Calculated properties

Na4CrOsW2O12 (space group P-1) was studied in r2SCAN+U, where its energy gain of the lowest magnetic state found (collinear or noncollinear) over the trial's own order equals 6.6 meV per magnetic atom, its stabilisation energy of non-collinear magnetic order at fixed crystal structure equals 5.7 meV per magnetic atom, its relative spin angle θ for the closest neighbors that are not collinear equals 33 degrees, its energy gain of noncollinear order over the lowest collinear state equals 6.6 meV per magnetic atom, its E(lowest coplanar or collinear) − E(noncoplanar) equals 0.0 meV per magnetic atom and its stabilisation of the most favourable collinear or non-collinear magnetic structure with respect to FM equals 101 meV per magnetic atom.